HSE06 run on ceria (CeO2) (space group Fm-3m, no. 225), substitutional Au impurity at the Ce site (remark: spin-orbit coupling matters here, and is left out; less sure for a partly filled d or f shell; r2SCAN misplaces the host's 4f levels; the host's gap may be too narrow) finished: transition level above valence band (+1/-1) = 1.03 eV, transition level below conduction band (+1/-1) = 2.59 eV
HISS run on 4H-SiC, V_{Si}–Sc_{Si}, on the hexagonal site of Si and the quasi-cubic site of Si, net spin 3 μB at charge -2 and 2 μB at charge -3 (remark: the same atoms are lower as another defect; the spin is unsure; the pair isn't bound at some charges) finished: mass-weighted displacement ΔQ between the charge states (-2/-3) = 1.81 amu^½ Å, largest displacement of an atom between the charge states (-2/-3) = 0.20 Å
PBEsol run on polar Pca2₁ phase of Hf0.75Zr0.25O2 with 12.5 cat.% Gd and compensating vacancies on 3.12% of O sites, stress-free, one quasi-random Hf21Zr7Gd4O62 cell, single domain, axis 1 the long one and 3 along the polarization as counted from fluorite (remark: not checked against measurements) finished: piezoelectric constant e33 = -0.73 C/m², piezoelectric constant e31 = -0.09 C/m², piezoelectric constant e32 = -1.01 C/m², piezoelectric constant e15 = 0.22 C/m², piezoelectric constant e24 = 0.72 C/m²
RPBE//rev-vdW-DF2 run on Al(acac) adsorbed on Al/Ru-terminated RuAl(110), acac: acetylacetonate (remark: the same calculation in rev-vdW-DF2 missed its lab check) finished: formation energy (against Al(s), CH4(g), H2O(g) and H2(g)) = 3.72 eV
DD-r2SCAN run on low quartz (SiO2), Li_{i}–Mg_{Si}, in its lowest form at each charge (remark: not checked against measurements) finished: relaxation volume (charge 0) = 23.7 Å³
r2SCAN+rVV10//rev-vdW-DF2 run on reaction NiCp(NO)* → Ni(Cp)* + NO* on Si-terminated NiSi2(111) precovered with 15.6 Ni per nm², 1.15 nm² cell (remark: the same calculation in rev-vdW-DF2 missed its lab check on clean surfaces' barriers) finished: activation barrier from the adsorbed reactant = 0.97 eV, energy of the transition state relative to the gas-phase reactant = -2.05 eV
HSE06 on r2SCAN geometries run on amorphous ternary oxide containing gallium and zinc in a mole ratio of 1 to 1, Ga atom (bonded to 4 O; 3.66 Å from the defect) at interstitial H (charge -1; as H on metal; nearest metals Zn at 1.6 Å, Zn at 1.6 Å, Ga at 2.7 Å, Ga at 3.0 Å and Ga at 3.4 Å) (remark: such values missed their lab check; a learned potential made the glass; usually not the lowest form at this charge; includes a lasting rearrangement of the glass) finished: quadrupole coupling C_Q of ⁷¹Ga = -18.3 MHz
TASK run on O_i close to the Si(001)–SiO2 boundary, 0.4 Å into the Si from interface 1, bonded to 2 Si at charge +2, bonded to 2 Si at charge -2 (remark: one site in one model; one charge is only metastable; includes a wider rearrangement of the stack; the defect moves or rebonds away from this site; its depth differs with its charge; the same calculation in HSE06 missed its lab check) finished: transition level above valence band of Si (+2/+1) = -0.49 eV, transition level above valence band of Si (+2/0) = -1.73 eV, transition level above valence band of Si (+1/0) = -2.97 eV
HSE06 on r2SCAN geometries run on amorphous ternary oxide containing indium and gallium in a mole ratio of 1 to 1, O atom (bonded to 2 In and 1 Ga; 2.60 Å from the defect) at interstitial H (charge -1; as H on metal; nearest metals Ga at 1.5 Å, In at 2.3 Å, Ga at 3.2 Å, In at 3.3 Å and Ga at 3.3 Å) (remark: such values missed their lab check; a learned potential made the glass; usually not the lowest form at this charge) finished: quadrupole coupling C_Q of ¹⁷O = 6.17 MHz
HSE06 run on monoclinic HfO2 (space group P21/c), Ta on Hf's site next to Zr on Hf's site, charge 0, spin 1/2, about C1 symmetry, nucleus: Ta with 7 O at 2.01 to 2.23 Å, part of the defect and with the most spin (remark: transition-metal guests' couplings missed their lab check; much of the isotropic part may be the PAW potential's error; the PAW potential made test molecules' isotropic parts too large; the orbital term is left out, and may be large; the isotropic part lacks core polarization; in a test radical the isotropic part was over 25% off the all-electron value) finished: principal ¹⁸¹Ta hyperfine value (smallest in size) = -295 MHz, principal ¹⁸¹Ta hyperfine value (middle in size) = -530 MHz, principal ¹⁸¹Ta hyperfine value (largest in size) = -556 MHz
harmonic transition-state theory on optB88-vdW//rev-vdW-DF2 run on dissociation step *HCOOH → *HCO + *OH on Cl/Ru(0001) with 5.9 Cl atoms per nm² already on the surface, 1.02 nm² cell (remark: the same calculation in rev-vdW-DF2 missed its lab check on clean surfaces' barriers; the barrier may be too high, as the path starts above the reactants' lowest state) finished: log10 of the forward rate constant in s⁻¹ (200 °C) = 3.2, log10 of the forward rate constant in s⁻¹ (300 °C) = 4.7, log10 of the forward rate constant in s⁻¹ (400 °C) = 5.8, log10 of the backward rate constant in s⁻¹ (300 °C, per site at unit coverages) = 5.7
ωB97M-V/SMD//B3LYP-D4 run on the aqueous reaction H2O + Sc(OH)2(NHScCl2(H2O))(H2O) → Sc(OH)2(NH2)(H2O) + ScCl2(OH)(H2O), undissociated molecules at 1 mol/L in pure water, no explicit solvent (remark: checked against only a few measurements) finished: Gibbs energy of reaction at 25 °C = -47.9 kJ/mol, electronic energy of reaction = -17.2 kJ/mol
optB86b-vdW on r2SCAN geometries run on C1 Ta2 (space group P-3m1, #164), tin diffusion by exchange with a vacancy, on Ta's site, paired with a vacancy of Ta, rich limits set by the pure elements or spontaneous vacancies, ignoring other compounds (remark: the same calculation in r2SCAN missed its lab check; diffusion in real samples may be far faster) finished: activation energy of diffusion with equilibrium vacancies (Ta-rich) = 8.40 eV, activation energy of diffusion with equilibrium vacancies (C-rich) = 7.41 eV
HSE06 run on wurtzite ZnO, Li_{Zn}–Li_{Zn}, in its lowest form at each charge (remark: the pair may not be bound; not checked against measurements) finished: lowest principal value of the elastic dipole (positive if it expands the crystal) (charge -2, Fermi level at the valence band top) = -5.6 eV, middle principal value of the elastic dipole (positive if it expands the crystal) (charge -2, Fermi level at the valence band top) = -5.4 eV, highest principal value of the elastic dipole (positive if it expands the crystal) (charge -2, Fermi level at the valence band top) = -4.6 eV
rev-vdW-DF2 run on one platinum atom incorporated on the titanium sublattice of TiSi at 0.4 Å below the Si/Ti-terminated (210) face, axes b < c < a finished: height of Pt above the clean surface's top atoms = -0.61 Å, displacement of Pt from the lattice site = 0.19 Å, distance from Pt to the nearest Si = 2.38 Å, distance from Pt to the nearest Ti = 2.90 Å, Bader charge of Pt = -1.22 e, largest displacement of a host atom = 0.09 Å
PBE0-D3(BJ)//ωB97X-D3(BJ) run on intermediate of the gas-phase ligand exchange Ir(Me-amd)(CO)2 + Si2H6 → IrH(CO)2 + CH3NC(CH3)N(CH3)SiH2SiH3, singlet, whose only reacting bonds are the old Ir-N and the new Ir-H; Me-amd: N,N'-dimethylacetamidinate (remark: not checked against measurements) finished: enthalpy at 298 K relative to the separated reactants = -69.0 kJ/mol
r²SCAN run on amorphous ternary oxide containing gallium and zinc in a mole ratio of 5 to 1, O atom (bonded to 3 Ga; 3.66 Å from the defect) at an O vacancy holding one H (charge +1; as H on metal; the missing O was bonded to 3 Ga; nearest metals Ga at 1.7 Å, Ga at 2.7 Å, Ga at 2.8 Å, Ga at 3.1 Å and Ga at 3.4 Å) (remark: such values missed their lab check; a learned potential made the glass) finished: quadrupole coupling C_Q of ¹⁷O = 4.91 MHz, field-gradient asymmetry η = 0.82
r2SCAN molecular dynamics run on Al1 As1 (space group F-43m, #216), primary knock-on arsenic atom, bonded to 4 Al, 144-atom cell at 0 K, kicked along [0.32 -0.48 1], 26° from pointing at a bonded neighbour, on a line that passes 1.1 Å from the Al atom 2.2 Å ahead finished: farthest excursion of the struck atom (after a recoil of 6.91 eV) = 1.31 Å, farthest excursion of the struck atom (after a recoil of 8.29 eV) = 1.50 Å, farthest excursion of the struck atom (after a recoil of 9.95 eV) = 1.74 Å, farthest excursion of the struck atom (after a recoil of 11.9 eV) = 2.15 Å, farthest excursion of the struck atom (after a recoil of 14.3 eV) = 3.01 Å, farthest excursion of the struck atom (after a recoil of 17.2 eV) = 3.62 Å
r2SCAN molecular dynamics run on initially bare Mo(110), then modified (added H: 10.7 per nm²), recoil ejection of Mo from the surface, kick along the outward normal to the Mo atom, which has 10 Mo-Mo and 3 Mo-H bonds to the surface and lies 1.06 Å below the highest atom, 0.84 nm² cell at 0 K, one trajectory after a recoil of 8.651 eV finished: force pulling the Mo back (at 134.95 fs) = 0.94 eV/Å, force pulling the Mo back (at 176.72 fs) = 0.51 eV/Å, force pulling the Mo back (at 229.45 fs) = 0.22 eV/Å
r2SCAN+rVV10 run on amorphous-phase Sc2O3, one N2 molecule, at one cell's bottleneck, in a ring of 4 Sc and 4 O atoms, centred 1.25 Å from the nearest atom of the undisturbed glass, closest contact N to O 2.25 Å, at the transition state (remark: a learned potential made the glass; bonds of the glass change; for the intact gas, which may also react with the glass; one of the path's saddles is unconfirmed, so the barrier may be too low; a lower path may be missing) finished: Bader charge of the molecule = -0.20 e, bond length in the molecule = 1.123 Å, largest displacement of an atom of the glass = 1.68 Å, strain energy of the glass = 2.26 eV, strain energy that stays once the gas is removed = 1.20 eV
r²SCAN run on cubic InP (space group F-43m, #216), S_{P}–Be_{In}, charge 0, atom: Be with 3 P at 2.22 Å and 1 S at 2.36 Å, part of the defect finished: Bader charge of Be (ground state) = 1.58 e
RPBE on rescaled r2SCAN geometries run on Al3 Hf1 (space group I4/mmm, #139), unsupported nanowire of diameter 1.05 nm with its axis along [100], made, D022 structure, 20 atoms per repeat, as Al15Hf5, 300 K, current along the wire (remark: not checked against measurements; partly reconstructed from the ideal cut) finished: ballistic conductance = 7.22 G₀, ballistic conductance per cross-sectional area = 0.628 ×10¹⁵ S/m², ratio to the bulk's ballistic conductance per area = 1.23, ratio to the bulk's conductivity (at the same constant relaxation time) = 0.816
r²SCAN run on Mg diffusion along the coincidence interface of Cu(111) with Al-terminated α-Al2O3(0001), matched at 13:4 surface cells, rotated by 13.9°, Al2O3 strained by -4.2% and -4.2% (remark: this method missed its lab check; an idealized interface; metastable, as the host can rebuild around the defect; the cell's two interfaces act on each other across the thin layer) finished: migration barrier of the pair of substitutional Mg and a vacancy on Cu sites (along [-101]) = 1.62 eV, migration barrier of the pair of substitutional Mg and a vacancy on Cu sites (along [1-21]) = 1.62 eV, migration barrier of the Mg interstitial or interstitialcy (along [-101]) = 1.31 eV, migration barrier of the Mg interstitial or interstitialcy (along [1-21]) = 1.31 eV
LAK with a full core hole on r2SCAN geometries run on a-In–Ga–Zn–O with cation ratio In:Ga:Zn = 2:1:3, O atom (neighbours Zn at 1.91 Å (which has 4 O), Zn at 1.92 Å (4 O), Zn at 1.98 Å (4 O), Zn at 2.07 Å (4 O)), defect-free, quenched sample 4, 1 eV broadening, energy scale calibrated to ZnO's measured peak (remark: such values missed their lab check; a learned potential made the glass) finished: onset of the O K-edge absorption (where the cross-section reaches 0.25 Mb) = 531.88 eV, centroid of the O K-edge absorption (over 528 to 548 eV) = 538.65 eV, peak energy of the O K-edge absorption (1st of 2 peaks) = 534.9 eV, peak energy of the O K-edge absorption (2nd of 2 peaks) = 536.9 eV
harmonic transition-state theory on RPBE//rev-vdW-DF2 run on the reaction Rh(CH2CHCHCH2)(Cp)* + O* → Rh(Cp)* + CH2CHCH(CH2)O* on Rh(100) (remark: an adsorbate's ring lies on the surface, and has nearly left its metal; the saddle is only one stage's, and another may be higher; a lower path, on which other bonds change too, may exist; DFT didn't follow the whole path) finished: log10 of the forward rate constant in s⁻¹ (200 °C, per site at unit coverages) = -12.9, log10 of the forward rate constant in s⁻¹ (300 °C, per site at unit coverages) = -8.7, log10 of the forward rate constant in s⁻¹ (400 °C, per site at unit coverages) = -5.7
HSE06 run on diamond-cubic Ge, Cr_{i}, at the measured lattice, charge +1, spin 5/2, about Td symmetry, nucleus: Ge with 4 Ge at 2.45 Å, 4.71 Å from the atom with the most spin, mean of 12 alike (remark: the isotropic part lacks core polarization) finished: principal ⁷³Ge hyperfine value (smallest in size) = -1.31 MHz, principal ⁷³Ge hyperfine value (middle in size) = -1.35 MHz, principal ⁷³Ge hyperfine value (largest in size) = -1.48 MHz
CCSD(T)//ωB97X-D3(BJ) run on formation of the Mn(CO)3⁺/Br⁻ ion pair in electron collisions with free MnBr(CO)3 molecules (remark: not checked against measurements; some of this molecule's thresholds have a large triples correction) finished: thermochemical threshold energy at 0 K = 7.27 eV
r²SCAN run on a-In–Ga–Zn–O with cation ratio In:Ga:Zn = 2:1:1, O atom (neighbours Zn at 1.90 Å (which has 4 O), Zn at 1.96 Å (4 O), Zn at 1.97 Å (3 O), In at 2.19 Å (6 O); H at 2.14 Å; 2.02 Å from the defect) at an O vacancy with one H 3.1 Å away (charge -1; as H on metal; the missing O was bonded to 1 Ga and 2 Zn; the metals nearest to the vacant site are Zn at 1.6 Å, Ga at 1.6 Å, Zn at 2.2 Å, Zn at 2.6 Å and In at 3.3 Å) (remark: such values missed their lab check; a learned potential made the glass; the structure isn't a minimum in HSE06; it may ionize in a larger cell; metals trap two of the electrons, and in HSE06 such forms are almost never as stable as charge +1) finished: quadrupole coupling C_Q of ¹⁷O = 2.78 MHz, field-gradient asymmetry η = 0.71
optB88-vdW//rev-vdW-DF2 run on the reaction Al(N(CH3)2)(Me-amd)* → Al(Me-amd)* + N(CH3)2* on Al-terminated Ni2Al3(10-11), Me-amd: N,N'-dimethylacetamidinate (remark: the same calculation in rev-vdW-DF2 missed its lab check) finished: activation barrier from the adsorbed reactant = 0.67 eV
RPBE on r2SCAN geometries run on Ta2AlC (space group P63/mmc), Li on Al's site (remark: not checked against measurements) finished: solution energy (against bulk Li and bulk Al) = 1.08 eV
PBEsol ΔSCF on r2SCAN geometries run on bixbyite Y2O3, Hf_{Y}–Ca_{Y}, charge 0, on the Y site with 6 O at 2.25 to 2.33 Å and the Y site with 6 O at 2.28 Å, atom: Ca with 6 O at 2.35 to 2.46 Å, part of the defect (remark: such values missed their lab check, which had only other elements) finished: core-level Ca 2p binding-energy shift (relative to Ca on Y's site at charge -1) = 0.36 eV
r²SCAN run on amorphous In-Ga-Zn oxide (In:Ga:Zn = 2:1:2), O atom (bonded to 2 Ga and 1 Zn; 1.61 Å from the defect) at interstitial H (charge +1; as a hydroxyl; nearest metals Zn at 2.4 Å, Zn at 2.4 Å, In at 2.5 Å, In at 2.6 Å and Ga at 2.7 Å) (remark: not checked against measurements; a learned potential made the glass; without the cell's charged background, about 0.2 eV higher per unit of positive charge; with the core hole its sign may differ) finished: initial-state O 1s binding-energy shift (relative to its element's mean in the defect-free film) = 0.92 eV, initial-state O 1s binding-energy shift (relative to the same atom without the defect) = 0.63 eV